Calculated properties

## Sn4InCo (space group C2/c)
r²SCAN results
magnetic moment: 0.1 μ_B/atom

## pyrochlore cadmium osmate
r²SCAN results
magnetic moment: 0.0 μ_B/atom

## CrW5V2 (space group Pbam)
r²SCAN results
magnetic moment: 0.0 μ_B/atom

## NbCu2EuSr2O8 (space group I4/mcm)
r2SCAN+U results
magnetic moment: 0.0 μ_B/atom

## Pd4MnNb (space group C2/m)
r²SCAN results
magnetic moment: 0.0 μ_B/atom

## Ti5ZnIn4 (space group P4/mmm)
r²SCAN results
magnetic moment: 0.1 μ_B/atom

## Pd3Ba (space group R-3m)
r²SCAN results
magnetic moment: 0.1 μ_B/atom

## CuRuO3 (space group Im-3)
r2SCAN+U results
magnetic moment: 0.3 μ_B/atom

## Ti2HfSe4 (space group C2/m)
r²SCAN results
magnetic moment: 0.0 μ_B/atom

## Ce2NpN2Se2 (space group C2/m)
r²SCAN results
magnetic moment: 0.7 μ_B/atom

## PuCuH2Cl8 (space group P-1)
r2SCAN+rVV10 results
magnetic moment: 0.2 μ_B/atom

## Co2La (space group R3m)
r²SCAN results
magnetic moment: 0.0 μ_B/atom

## MnLi2RbCl6 (space group P1)
r2SCAN+U+rVV10 results
magnetic moment: 0.4 μ_B/atom

## Cr2ScYO8 (space group F222)
r2SCAN+U results
magnetic moment: 0.2 μ_B/atom

## MnYGeO5 (space group P-1)
r2SCAN+U results
magnetic moment: 0.0 μ_B/atom

## PdIr3Fe4 (space group Pmmm)
r²SCAN results
magnetic moment: 0.0 μ_B/atom

## FeSrBaO4 (space group Cmcm)
r2SCAN+U results
magnetic moment: 0.6 μ_B/atom

## VPd4Au (space group Pmmm)
r²SCAN results
magnetic moment: 0.0 μ_B/atom

## Ni7Ge (space group Fm-3m)
r²SCAN results
magnetic moment: 0.5 μ_B/atom

## V2CaO4 (space group P1)
r2SCAN+U results
magnetic moment: 0.4 μ_B/atom

## Rh2CrK3Se6 (space group C2/m)
r²SCAN results
magnetic moment: 0.0 μ_B/atom

## V2YYbO8 (space group I-4m2)
r²SCAN results
magnetic moment: 0.0 μ_B/atom

## C26H34N8NiO6S2 (space group P-1)
r2SCAN+rVV10 results
magnetic moment: 0.0 μ_B/atom

## Pu3AgNa4S8 (space group R-3m)
r²SCAN results
magnetic moment: 0.8 μ_B/atom